Simulation summary

formula, case, theory, remark, "filled Kohn-Sham defect level relative to the conduction band minimum (charge -1, as a hydroxyl beside two trapped electrons) [eV]"
H interstitial in amorphous InGaZnO4 (cooling rate 270 K/ps), site-averaged, HSE06 (relaxed in HSE06), "a learned potential made the glass; not checked against measurements; leaves out levels buried in the valence band, so may be too shallow; some of its traps are shallow in r2SCAN, and may ionise in a larger cell", -1.10